First-principles data

* OH-terminated m-ZrO$_2$($\bar{1}$11) (4.5 bridging OH nm⁻²), surface O atom (bonded to H and Zr; accepting an H bond from N; 0.8 Å above the adsorbate-free surface's top heavy atom) beside intact adsorbed aniline, coverage 0.75 per nm²: HSE06 ΔSCF on r2SCAN+rVV10 geometries (remark: its lab check passed, but had no case like this; a bond of the surface opens) O 1s XPS binding energy referred to the vacuum level of the surface before adsorption and calibrated to a single measured peak 535.20 eV, O 1s core-level shift with respect to the substrate line 0.56 eV
* bcc Mo, interstitial N atom, in the lowest form on its migration path: RPBE (remark: the same calculation in PBEsol missed its lab check) defect relaxation volume 8.0 Å3
* gas-phase reaction [BHMe2]2 → 2 BHMe2: a collision-limit estimate on PBE0-D3(BJ) (remark: not checked against measurements) log10(k∞,max/s⁻¹) at 200 °C 7.5, log10(k∞,max/s⁻¹) at 300 °C 9.6, log10(k∞,max/s⁻¹) at 400 °C 11.2
* amorphous InGaZnO4, O atom (bonded to 1 In and 2 Ga; 3.28 Å from the defect) at an O vacancy (charge +2; the missing O was bonded to 1 Ga and 3 Zn; nearest metals Zn at 2.1 Å, Zn at 2.1 Å, Ga at 2.1 Å, Zn at 2.3 Å and Ga at 3.1 Å): LAK on r2SCAN geometries (remark: such values missed their lab check; a learned potential made the glass) ¹⁷O C_Q 3.72 MHz
* reaction W((CH3)3CN)(N(CH3)2)2* → W(N(CH3)2)2* + (CH3)3CN* on Si-terminated tetragonal WSi2(112): optB88-vdW//rev-vdW-DF2 (remark: this method puts whole depositions too far uphill) ΔE$_r$ (each adsorbed species calculated separately) -0.27 eV
* beta-Si3N4 (P63/m), Au on Si's site, net spin 0 μB at charge -1 and 1 μB at charge -2, in a metastable form at charge -2: DD-r2SCAN (remark: the spin is unsure) transition level ε(-/2-) measured from the VBM 2.75 eV, transition level ε(-/2-) measured down from the CBM 4.21 eV
* RhAl (Pm-3m), B trapped at a vacancy of Al, B next to 4 Rh and 1 Al, including the vacancy's formation, B taken from B2H6 with release of H2, removed Al referred to the pure element: DFT (r2SCAN) (remark: not checked against measurements) solution energy without ZPE correction 3.37 eV, solution energy E$_{sol}$ including zero-point energy 3.00 eV
* zincite (ZnO), substitutional Fe impurity at the Zn site, charge +1, 5 unpaired electrons, no free-carrier scattering, 1e20 defects/cm³, averaged over directions: HSE06 (partly with r2SCAN force constants) + T-matrix and Boltzmann transport (remark: the same calculation in r2SCAN missed its lab check on dopants that give free carriers; leaves out scattering by the defect's spin or reorientation) phonon thermal conductivity at room temperature with the defect's mass mismatch but unchanged force constants 53.8 W/(m·K)
* clean Ru(0001) surface, band of the umbrella of CH3 bonded to Ru and Si (2 modes per cell) at the reacting site before the step Cl* + SiMe3* → SiMe3Cl (earlier: SiMe3Cl dissociates at its bond to Cl), 1.0 nm² cell: DFT-PBEsol (remark: not checked against measurements) IR intensity per cell from the dynamic dipole normal to the surface 8.2 km/mol
* Co-doped, O-deficient tetragonal Hf$_{0.5}$Zr$_{0.5}$O$_2$ (P42/nmc) with Co on 3.12% of cation sites and compensating vacancies on 1.56% of O sites, stress-free, one quasi-random Zr16Hf15CoO63 cell: DFT (LDA) (remark: not checked against measurements; the cell is held, and may deform if free) average ion-clamped dielectric constant ε$_∞$ 5.44
* gas-phase ion-pair formation e⁻ + ZnMe(nBu) → ZnMe⁻ + nBu⁺ (rearranged) + e⁻: CCSD(T)//ωB97X-D3(BJ) (remark: not checked against measurements) thermodynamic threshold energy at 0 K 9.36 eV
* sp²-bonded amorphous BN, reaction B-N + H2 → B-H + H-N of one molecule with one B-N bond, at one 1.51 Å bond picked for a low transition state and for a low product, with the attacked B bonded to 3 N, and the leaving N to 3 B at angles of 105° and 135° to the bond, in the product: r2SCAN+rVV10 (remark: the glass is a bond-switching model) QTAIM charge of the attacked B center 2.13 e, Bader effective charge of the departing N atom -1.91 e, partial charge (Bader) on the attacking H of the molecule -0.63 e, Bader charge q(H) of the transferred atom 0.42 e
* gas-phase dissociation ZnEtI → ZnEt + I: PBE0-D3(BJ)//ωB97X-D3(BJ) (remark: not checked against measurements) energy required to break the bond at T = 0 K 3.42 eV
* aq. reaction producing GeH3(NH2) + Ge(OH)4 from H2O + Ge(OH)3(NHGeH3), undissociated molecules at 1 mol/L in pure water, no explicit solvent: PBE0-D3(BJ)/SMD//B3LYP-D4 (remark: checked against only a few measurements) free-energy change ΔG from reactants to products at 25 °C -13.8 kJ/mol
* amorphous In-Ga-Zn-O (In:Ga:Zn = 2:1:1), In atom (bonded to 5 O at 2.07 to 2.22 Å), defect-free, quenched sample 1: HSE06 on r2SCAN geometries (remark: such values missed their lab check, which had only other elements; a learned potential made the glass) C_Q (e²qQ/h) of ¹¹⁵In -138 MHz
* an adatom of O on free-standing monolayer TiS3: hybrid DFT (HSE06) (remark: the same atoms are lower as another defect; such sites, shapes and spins missed their lab check) Q$_B$(O) at q = 0 -1.26 e
* a Si dangling bond (backed by two Si and one O) near the interface of HfO2/SiO2 on Si(001), 0.5 Å into the Si from interface 4, the lower (001) face of Si against SiO2, total charge +1, reaction: Si-F → bare Si + F in a nearby bond: DFT (r2SCAN) (remark: one path at one site in one model; not checked against measurements) reverse energy barrier 0.95 eV
* Ge (Fd-3m), Ti on Ge's site at the intrinsic stacking fault on (111), charge 0: r2SCAN (VASP) Bader charge of Ti at the site nearest the fault plane 1.3 e, closest titanium–germanium contact at the position nearest the plane of the fault 2.518 Å, Ti off-site displacement (site nearest the fault plane) 0.01 Å, Bader charge of Ti far from the fault 1.3 e, shortest Ti–Ge bond length far from the fault 2.522 Å, Ti off-site displacement (far from the fault plane) 0.00 Å
* polar orthorhombic (Pca21) Hf0.5Zr0.5O2 with Lu on 12.5% of the cation sites and Ta on 12.5% of the cation sites, stress-free, one quasi-random Hf12Zr12Lu4Ta4O64 cell, single domain, axis 1 the long one and 3 along the polarization as counted from fluorite: DFT (LDA) (remark: not checked against measurements) e33 piezoelectric coefficient -1.59 C/m2, e31 piezoelectric coefficient -1.38 C/m2, e32 piezoelectric coefficient -1.46 C/m2, e15 piezoelectric coefficient -0.19 C/m2, e24 piezoelectric coefficient 0.75 C/m2
* amorphous GaZnO_x (Ga/Zn = 1/1), Zn atom (with a share of the trapped electrons; neighbours O at 1.96, 2.01 and 2.21 Å; nearest metal Ga at 2.38 Å; 1.82 Å from the defect) at an O vacancy holding one H (charge -1; as H on metal; the missing O was bonded to 2 Ga and 2 Zn; nearest metals Ga at 1.3 Å, Zn at 1.8 Å, Zn at 2.1 Å, Zn at 3.2 Å and Zn at 3.4 Å): LAK ΔSCF on r2SCAN geometries (remark: not checked against measurements; a learned potential made the glass; metals trap two of the electrons, and in HSE06 such forms are almost never as stable as charge +1; without the cell's charged background, about 0.2 eV higher per unit of positive charge) Zn 2p XPS binding energy shift vs. the mean over Zn atoms in the defect-free film -0.55 eV
* gaseous trimethoxy(phenyl)silane (SiPh(OMe)3), C atom (bonded to 3 H and O; one of 3 alike), isolated molecule: r2SCAN ΔSCF on r2SCAN+rVV10 geometries carbon 1s ionisation energy referred to the vacuum level and calibrated against one measured line 292.12 eV, C 1s binding energy shift relative to C bonded to 4 H in gas-phase CH$_4$ 1.28 eV, C 1s XPS shift due to initial-state effects, relative to C with 4 bonded H neighbors in CH$_4$ vapor 1.78 eV, final-state contribution to the C 1s core-level shift relative to C bonded to 4 H in gas-phase CH$_4$ -0.50 eV
* 2×1-reconstructed clean Si(001) surface at −1.5% biaxial in-plane strain, reaction BH3(g) → BH2* + H* (dissociative adsorption) at the two atoms of one dimer (bare Si and bare Si), 2.29 nm² cell: RPBE//r2SCAN+rVV10 (remark: r2SCAN+rVV10 missed its lab check on barriers) forward reaction barrier from the adsorbed state 0.08 eV, transition-state energy relative to the separated reactants -1.51 eV, barrier for the reverse reaction 0.05 eV
* ALD surface step TiCl$_4$* + H* → TiCl$_3$* + HCl* on the Al-terminated γ-TiAl(110) slab: rev-vdW-DF2 transition-state Ti–Cl bond length for the bond being broken 4.07 Å, Cl–H distance in the transition state, forming bond 1.47 Å, magnitude of the imaginary frequency at the transition state in the rigid-slab approximation 275 cm⁻¹, total net Bader charge of the adsorbed species in the TS geometry -1.47 e, E$_{ZPE}$(TS) − E$_{ZPE}$(IS) -0.11 eV
* alpha-quartz SiO2 (P3221), Ir on Si's site, net spin 1 μB at charge -2 and 2 μB at charge -3, in a metastable form at charge -2: DD-r2SCAN (remark: the spin is unsure; an unsure charge correction) ΔQ (-2/-3) 3.85 amu^½ Å, largest single-atom relaxation between charge states -2 and -3 0.30 Å
* non-crystalline Si$_2$N$_2$O, reaction Si-O + H2O → Si-OH + H-O of one molecule with one Si-O bond, at one 1.63 Å bond picked for a low transition state, with the attacked Si bonded to 3 O and 1 N, and the leaving O to 2 Si at an angle of 120° to the bond, in the product: r2SCAN+rVV10 (remark: a learned potential made the glass; the attacked bond doesn't fully break) QTAIM charge of the attacked Si center 3.22 e, Bader effective charge of the departing O atom -1.57 e, Bader charge of the molecule-derived O -1.42 e, Bader charge q(H) of the transferred atom 0.68 e
* zinc-blende InAs, substitutional Si impurity at the As site, charge -1, no free-carrier scattering, 1e20 defects/cm³: HSE06 (partly with r2SCAN force constants) + T-matrix and Boltzmann transport (remark: the same calculation in r2SCAN missed its lab check on dopants that give free carriers) mean phonon-defect scattering rate τ⁻¹ at 0.5 THz from the mass perturbation V$_M$ alone 0.0089 ns⁻¹, mean phonon-defect scattering rate τ⁻¹ at 1 THz from the mass perturbation V$_M$ alone 0.18 ns⁻¹, mean phonon-defect scattering rate τ⁻¹ at 1.5 THz from the mass perturbation V$_M$ alone 2.0 ns⁻¹, mean phonon-defect scattering rate τ⁻¹ at 2 THz from the mass perturbation V$_M$ alone 5.3 ns⁻¹
* bare NiAl(110), C atom (in CO; bonded to O, and to Ni of the surface) of reacted Mo(CO)6 (split into C5MoO5 (on Al and Ni) and CO (on Ni)), coverage 1.08 per nm²: r2SCAN on r2SCAN+rVV10 geometries (remark: other products may be lower) net Bader charge of the carbon atom in the ground state 0.88 e, Bader atomic charge q(C) in the core-hole final state, hole charge counted 0.20 e, increase in the adsorbate's Bader electron population with the core hole (an overestimate of the charge transfer) 1.11
* amorphous TiO$_2$ with 4.1 OH per 100 Å² of surface, reaction O-H* + MoCl5 → O-MoCl4* + HCl at a full inhibitor layer of 3-hexyne (bound by hexyne + H* → C6H11*; 2.7 per nm²), less one molecule per cell,, 1.46 nm² cell, gas at 10 Pa: transition-state theory on optB88-vdW//r2SCAN+rVV10 (remark: not checked against measurements; an unconfirmed saddle; its electronic state is in doubt; one patch of a glass that a learned potential made; with estimated vibrations) activation energy for reaction out of the adsorbed state from the Arrhenius equation at 400 °C 1.00 eV, log10 of the rate constant from the adsorbed state in s⁻¹ at 400 °C 5.7, log10 of the rate constant of the reverse reaction in s⁻¹ at 400 °C 10.9, base-10 logarithm of the reactive sticking coefficient, 400 °C -1.2
* bare monoclinic HfO$_2$($\bar{1}$11) slab, one impact of a neutral 25 eV Ar atom, incident along the normal, on a line that passes 0.83 Å from O 1.0 Å below the top and 1.46 Å from Hf 1.5 Å below the top, slab at 0 K, depths below the host's highest atom, negative above it: r2SCAN molecular dynamics (remark: one trajectory, not a mean) net potential-energy increase ΔE$_p$ after 207.8 fs 12.24 eV
* diamond-structure Ge (Fd-3m) in which Si replaces 0.463% of the atoms (N_Si = 2.0×10²⁰ cm⁻³), periodic array of neutral dopants, at the undoped r2SCAN lattice, no spin-orbit coupling, conduction band edge taken at L: LAK on r2SCAN geometries (remark: not checked against measurements) doped-to-undoped conduction band velocity ratio at the filling level for one electron per dopant, corrected for supercell band folding 1, retained spectral weight (unfolded conduction band, at the level for 1 electron/dopant) 100 %, Si character of the CB (at E$_F$ for 1 e⁻ per dopant) 0.4 %, replaced-atom character of the undoped conduction band at the energy corresponding to a filling of one electron per dopant 0.5 %
* HfO$_2$ (polar orthorhombic Pca2₁) doped with Ba on 3.12% of the cation sublattice and charge-balanced by vacancies on 1.56% of O sites, clamped to the polar phase's (111) plane at +2% biaxial strain, in its own lowest orientation, one quasi-random Hf31BaO63 cell: DFT (r2SCAN) (remark: not checked against measurements) ΔE relative to the polar Pca2_1 film 0.0 meV per formula unit
* clean W(100) surface, one impact of a neutral 25 eV He atom, incident along the normal, on a line that passes 1.46 Å from W at the top and 1.59 Å from W at the top, slab at 0 K, depths below the host's highest atom, negative above it: r2SCAN molecular dynamics (remark: one trajectory, not a mean) instantaneous depth of the bombarding particle 12.5 fs into the trajectory 0.70 Å, instantaneous depth of the bombarding particle 15.7 fs into the trajectory 1.19 Å, instantaneous depth of the bombarding particle 34.3 fs into the trajectory 2.88 Å, instantaneous depth of the bombarding particle 44.2 fs into the trajectory 3.88 Å, instantaneous depth of the bombarding particle 52.7 fs into the trajectory 2.30 Å, instantaneous depth of the bombarding particle 78.7 fs into the trajectory -0.40 Å